rhombohedral Ga₄In₃N₄As₃ [R3m]
functional: DFT-PBEsol
density of states within about 0.4 eV of the Fermi energy: 0.127 states/eV per atom

orthorhombic GaZn₃Ir₂Fe₄Ru₂Ti₄ [Fmm2], at 4 gigapascals
functional: DFT-PBEsol
density of states within about 0.4 eV of the Fermi energy: 0.903 states/eV per atom
spin polarization near the Fermi level: -55.43 %
highest spin moment of any atom: 1.333 μ_B

tetragonal Pb₄VTaNb₂Sb₄ [I4mm]
functional: DFT-PBEsol
density of states within about 0.4 eV of the Fermi energy: 0.536 states/eV per atom
spin polarization near the Fermi level: 12.97 %
highest spin moment of any atom: 1.240 μ_B

orthorhombic CuK₇O₄ [Imm2]
functional: DFT-PBEsol
density of states within about 0.4 eV of the Fermi energy: 0.393 states/eV per atom

tetragonal NiSr₂O₃Cl [P4/nmm]
functional: DFT-PBEsol
density of states within about 0.4 eV of the Fermi energy: 0.355 states/eV per atom
spin polarization near the Fermi level: 18.44 %
Hill-averaged shear modulus GH: 42.49 GPa
VRH-averaged elastic modulus E: 104.5 GPa
elastic modulus C11: 161.4 GPa
elastic modulus C12: 70.82 GPa

orthorhombic In₃B₃N₄P₂ [Amm2]
functional: rev-vdW-DF2
density of states within about 0.4 eV of the Fermi energy: 0.196 states/eV per atom

Nb2WO8 [Cm]
functional: DFT (r2SCAN)
density of states within about 0.4 eV of the Fermi energy: 0.052 states/eV per atom

CuWS4 [P2/c], at 2 GPa
functional: WC
density of states within about 0.4 eV of the Fermi energy: 0.500 states/eV per atom

trigonal In₄SnTe₇ [P3̄m1]
functional: hybrid DFT (HSE06)
density of states within about 0.4 eV of the Fermi energy: 0.197 states/eV per atom

monoclinic MoNb₁₀ [C2/m]
functional: DFT-PBEsol
density of states within about 0.4 eV of the Fermi energy: 1.277 states/eV per atom

rhombohedral Sn₃Si₄Ge₇ [R3m], R3m atomic arrangement with 29% mixed pairs
functional: AM05
density of states within about 0.4 eV of the Fermi energy: 0.069 states/eV per atom

monoclinic Pt₃SnSe₈ [C2/m], +1.12% shear deformation between [010] and [100]
functional: rev-vdW-DF2
remark: doubtful: it relaxed to a cell whose proportions differ from the given one's by over 8%
density of states within about 0.4 eV of the Fermi energy: 0.234 states/eV per atom
energy relative to the unstrained structure: 0.206 meV per atom
σ_shear: 0.268 GPa

Ti2VSn [P42/mmc]
functional: DFT-PBEsol
density of states within about 0.4 eV of the Fermi energy: 1.365 states/eV per atom
Hill-averaged shear modulus GH: 25.13 GPa
VRH-averaged elastic modulus E: 70.82 GPa
highest spin moment of any atom: 1.172 μ_B
VRH Poisson's ratio: 0.409
polycrystalline P-wave velocity: 4.942 km/s

trigonal ZrV₄S₁₀ [P3̄m1], (0001) plane strained biaxially by -3%
functional: DFT (LDA)
density of states within about 0.4 eV of the Fermi energy: 0.621 states/eV per atom
highest spin moment of any atom: 0.004 μ_B

IrPdNi4Ge4Si2 [I4mm], +2.4% biaxial strain in the (100) plane
functional: SOGGA
density of states within about 0.4 eV of the Fermi energy: 0.495 states/eV per atom

hexagonal AlW₂NbC₂ [P6₃/mmc], keeping the ZrW₂AlC₂ lattice
functional: TM
remark: doubtful: the average over energy may be far from the value at the Fermi level itself, and can even change the other way
density of states within about 0.4 eV of the Fermi energy: 0.536 states/eV per atom